First-principles data

Calculations on P on O's site in monoclinic HfO2 [P21/c] (on the O site with 3 Hf neighbours at a mean 2.08 Å, net spin 0 μB at charge +3 and 1 μB at charge +2, in a metastable form at charge +3) with HSE06 (remark: it has rearranged away from the named sites; one charge is never the lowest (negative U)) yield a mass-weighted displacement ΔQ between the charge states (+3/+2) of 5.39 amu^½ Å and a largest displacement of an atom between the charge states (+3/+2) of 0.63 Å.

Calculations on a silver substitutional in c-silicon (spin-polarized, total moment 2 μB at charge state +1 and 1 μB at charge state 0) with r²SCAN (remark: the spin is unsure) yield a mass-weighted displacement ΔQ between the charge states (+1/0) of 0.96 amu^½ Å and a largest displacement of an atom between the charge states (+1/0) of 0.06 Å.

With r²SCAN, we obtain for a silicon vacancy in alpha-quartz silica [P3221] (spin magnetic moments of 1 and 0 μB in charge states -1 and -2, respectively, metastable in charge state -1) (remark: one charge is never the lowest (negative U)) a mass-weighted displacement ΔQ between the charge states (-1/-2) of 2.31 amu^½ Å and a largest displacement of an atom between the charge states (-1/-2) of 0.24 Å.